First-principles data

## ScRuP [#189], after r2SCAN structural relaxation
PBEsol + Boltzmann transport with a constant relaxation time results
remark: the same calculation in r2SCAN missed its lab check on Hall coefficients for a constant mean free path; so anisotropic that a polycrystal's value can lie far from the mean
ordinary low-field Hall coefficient R<sub>H</sub> for B ∥ a at 295 K (negative for electrons): 0.393 ×10⁻¹⁰ m³/C
R<sub>H</sub> (ordinary, B → 0, B ∥ c, T = 295 K, negative if electron-like): 39.4 ×10⁻¹⁰ m³/C
low-field ordinary Hall constant at 295 K, averaged over field directions (positive if hole-like): 13.4 ×10⁻¹⁰ m³/C

## AlMe2(OiPr) adsorbed on Si(110), with one H on each top Si atom, coverage 0.80 × 10¹⁴ cm⁻², molecular state
ωB97M-V//r²SCAN+rVV10 results
remark: not checked against measurements; counts from the monomer, though the vapour can be largely dimers
adsorption energy E<sub>ads</sub> (negative = exothermic): -0.62 eV

## the gas-phase dissociative ionization e⁻ + HfFCl2 → HfCl2 + F⁺ + 2 e⁻
PBE0-D3(BJ)//ωB97X-D3(BJ) results
remark: not checked against measurements
thermochemical threshold E<sub>th</sub>(0 K): 24.19 eV

## amorphous SiO2, one H2 molecule, at one cell's bottleneck, in a ring of 9 Si and 9 O atoms, centred 2.25 Å from the nearest atom of the undisturbed glass, closest contact H to O 2.18 Å
transition-state theory on r²SCAN+rVV10 results
remark: not checked against measurements; a learned potential made the glass; uncertain by an order of magnitude or more
log10 of that cell's dilute-gas permeability in mol/(m s Pa) at 25 °C: -19.6
log10 of that cell's dilute-gas permeability in mol/(m s Pa) at 200 °C: -17.1
log10 of that cell's dilute-gas permeability in mol/(m s Pa) at 400 °C: -15.8
log10 of that cell's dilute-gas permeability in mol/(m s Pa) at 900 °C: -14.4

## gas-phase reaction BEt3 + H2S → BEt2(SH) + C2H6
PBE0-D3(BJ) results
transition-state imaginary wavenumber (magnitude): 888 cm-1
breaking S-H bond length in the transition state: 1.592 angstrom
breaking B-C bond length in the transition state: 1.751 angstrom
TS C-H bond distance (bond being made): 1.467 angstrom
TS B-S bond distance (bond being made): 2.116 angstrom

## gas-phase dissociative ionization e⁻ + Zr(OMe)4(CO) → Zr(OMe)4⁺ + CO + 2 e⁻
B2GP-PLYP-D3(BJ)//ωB97X-D3(BJ) results
remark: not checked against measurements
thermochemical threshold E<sub>th</sub>(0 K): 9.14 eV

## SiHCH2CHCH2 adsorbed on Si-terminated MnP-type RhSi(011) (axes b < a < c)
RPBE//rev-vdW-DF2 results
remark: the same calculation in rev-vdW-DF2 missed its lab check
ΔE<sub>form</sub> with CH<sub>4</sub>, SiH<sub>4</sub> and H<sub>2</sub> gases as the energy reference: 2.61 eV

## monoclinic gallium oxide, Ga–Al complex (Ga<sub>i</sub>–Al<sub>Ga</sub>), +1 charge state, 4-fold coordinated Ga site, Cs symmetry
HSE06 at r²SCAN's lattice results
remark: the structure may be metastable in r2SCAN
average distance between the defect Al atom and 3 neighboring O atoms: 1.740 angstrom